Calculated properties

When ThN (Fm-3m) (on the lattice of ScN) is calculated with hybrid DFT (HSE06), the DOS near E$_{F}$ (about ±0.2 eV) is 0.317 states/eV per atom and the Fermi-surface average of v$_{F}$ is 12.00 10⁵ m/s.
We ran hybrid DFT (HSE06) on CaCu2Zn2B (P4/mmm) and found that its DOS near E$_{F}$ (about ±0.2 eV) is 0.215 states/eV per atom, its Hill-averaged shear modulus G$_{H}$ is 43.21 GPa, its isotropic Young's modulus in the Voigt–Reuss–Hill (VRH) scheme is 110.8 GPa, its elastic constant C$_{11}$ is 194.9 GPa, its elastic constant C$_{12}$ is 22.00 GPa and its elastic constant C$_{13}$ is 46.19 GPa.
When CoRuAu2 (I-4m2) is calculated with OFR2, the DOS near E$_{F}$ (about ±0.2 eV) is 0.851 states/eV per atom, the Fermi-surface average of v$_{F}$ is 3.046 10⁵ m/s, the spin polarisation of the electronic states near the Fermi level is -46.20 % and the maximum site-projected spin moment is 2.017 μB.
When V$_{4}$CoAg (No. 123) (in the Ti$_{4}$CoAg lattice) is calculated with DFT (PBEsol), the DOS near E$_{F}$ (about ±0.2 eV) is 1.587 states/eV per atom, the spin polarisation of the electronic states near the Fermi level is 36.67 % and the maximum site-projected spin moment is 1.006 μB.